DFT results

Task: estimate the r2SCAN on r2SCAN+rVV10 geometries result for a C atom (bonded to H and 3 F) of intact adsorbed CHF3 on OH-terminated amorphous HfO₂ (6.7 OH nm⁻²) (areal coverage of 0.84 per square nanometer) (remark: one small patch, and a learned potential made the glass).
Answer: ground-state Bader charge of C 1.73 e, QTAIM charge of C in the presence of the core hole, including the hole's charge 0.88 e and gain in QTAIM electron population of the adsorbate due to the core hole (exaggerates the charge transfer) 0.12

Q: What does optB88-vdW//rev-vdW-DF2 give for the reaction CH3CH2CH2CH* → CH3CH2CH2C* + H* on Al-terminated γ-TiAl(110) (remark: the same calculation in rev-vdW-DF2 missed its lab check)?
A: The forward activation barrier from the adsorbed reactant is 0.44 eV.

Task: estimate the HSE06 (relaxed in HSE06) result for one N atom replacing one O atom in amorphous In-Ga-Zn oxide (In:Ga:Zn atomic ratio 3:1:1) (on a threefold-coordinated O site with Ga (1.85, 1.95 Å) and In (2.16 Å) neighbors in the pristine host) (remark: a learned potential made the glass; not checked against measurements, and a related check on crystals missed; the RPA puts such levels lower in energy; one site in one model).
Answer: (-/+) charge transition level below the CBM -0.11 eV

Task: estimate the LAK on r2SCAN geometries result for a Ga atom (neighbours O at 1.82, 1.82 and 1.90 Å; H at 1.98 Å; nearest metal Ga at 2.73 Å; 1.61 Å from the defect) at an O vacancy holding one H (charge 0; as H on metal; the missing O was bonded to 3 Ga and 1 Zn; nearest metals Ga at 1.6 Å, Ga at 1.9 Å, Ga at 2.3 Å, Zn at 2.7 Å and Ga at 3.4 Å) in amorphous gallium-zinc oxide (5:1 Ga:Zn) (remark: a learned potential made the glass; this form is never the stable one in HSE06).
Answer: s-channel spin population in the atom's projector augmented-wave sphere 0.025 electrons, p spin population ρp inside the atom's PAW sphere 0.043 electrons and d-orbital spin population in the atom's PAW sphere 0.018 electrons